Simulation summary

With r2SCAN+rVV10 and r2SCAN, we obtain for C5H9ErN2O8 (C2221) a strongest Raman line of 145 cm-1, a strongest Raman line percent of area of 6, a strongest Raman line efficiency of 37 ×10⁻⁹ per cm per sr, a total Raman efficiency of 600 ×10⁻⁹ per cm per sr and a mean electronic permittivity of 2.50. With r2SCAN+rVV10 and r2SCAN, we obtain for BiSiTe3 (R-3) a strongest Raman line of 110 cm-1, a strongest Raman line percent of area of 54, a strongest Raman line efficiency of 33000 ×10⁻⁹ per cm per sr, a total Raman efficiency of 62000 ×10⁻⁹ per cm per sr and a mean electronic permittivity of 13.13. With r²SCAN, we obtain for orthorhombic Ca<sub>2</sub>N<sub>3</sub>Ta (Cmc2<sub>1</sub>) a strongest Raman line of 813 cm-1, a strongest Raman line percent of area of 25, a strongest Raman line efficiency of 200 ×10⁻⁹ per cm per sr, a total Raman efficiency of 820 ×10⁻⁹ per cm per sr and a mean electronic permittivity of 5.01. Calculations on tetragonal Cd<sub>2</sub>SSe (I-42d) with r2SCAN+rVV10 and r2SCAN yield a strongest Raman line of 173 cm-1, a strongest Raman line percent of area of 21, a strongest Raman line efficiency of 59 ×10⁻⁹ per cm per sr, a total Raman efficiency of 280 ×10⁻⁹ per cm per sr and a mean electronic permittivity of 6.00. With r²SCAN, we obtain for Na2Ti3O7 (P21/m) a strongest Raman line of 842 cm-1, a strongest Raman line percent of area of 15, a strongest Raman line efficiency of 280 ×10⁻⁹ per cm per sr, a total Raman efficiency of 1900 ×10⁻⁹ per cm per sr and a mean electronic permittivity of 4.18. With r²SCAN, we obtain for Hf2Ru3Sb2 (R3m) a strongest Raman line of 109 cm-1, a strongest Raman line percent of area of 22, a strongest Raman line efficiency of 7600 ×10⁻⁹ per cm per sr, a total Raman efficiency of 36000 ×10⁻⁹ per cm per sr and a mean electronic permittivity of 22.96. Calculations on rhombohedral SSe<sub>3</sub>Zn<sub>4</sub> (R3m) with r²SCAN yield a strongest Raman line of 116 cm-1, a strongest Raman line percent of area of 20, a strongest Raman line efficiency of 13 ×10⁻⁹ per cm per sr, a total Raman efficiency of 67 ×10⁻⁹ per cm per sr and a mean electronic permittivity of 6.16. With r²SCAN, we obtain for hexagonal Ba<sub>3</sub>O<sub>26</sub>Si<sub>4</sub>Ta<sub>6</sub> (P-62m) a strongest Raman line of 81 cm-1, a strongest Raman line percent of area of 9, a strongest Raman line efficiency of 33 ×10⁻⁹ per cm per sr, a total Raman efficiency of 360 ×10⁻⁹ per cm per sr and a mean electronic permittivity of 3.83. With r²SCAN, we obtain for cubic H<sub>3</sub>La (Fm-3m) a strongest Raman line of 917 cm-1. With r²SCAN, we obtain for orthorhombic F<sub>5</sub>GaMg (C222<sub>1</sub>) a strongest Raman line of 594 cm-1, a strongest Raman line percent of area of 30, a strongest Raman line efficiency of 9.0 ×10⁻⁹ per cm per sr, a total Raman efficiency of 30 ×10⁻⁹ per cm per sr and a mean electronic permittivity of 2.13. With r2SCAN+rVV10 and r2SCAN, we obtain for orthorhombic Ba<sub>2</sub>GaS<sub>5</sub>Y (Cmc2<sub>1</sub>) a strongest Raman line of 379 cm-1, a strongest Raman line percent of area of 15, a strongest Raman line efficiency of 180 ×10⁻⁹ per cm per sr, a total Raman efficiency of 1200 ×10⁻⁹ per cm per sr and a mean electronic permittivity of 5.12. Calculations on γ-N<sub>5</sub>P<sub>3</sub> with r²SCAN yield a strongest Raman line of 250 cm-1, a strongest Raman line percent of area of 28, a strongest Raman line efficiency of 190 ×10⁻⁹ per cm per sr, a total Raman efficiency of 700 ×10⁻⁹ per cm per sr and a mean electronic permittivity of 4.83.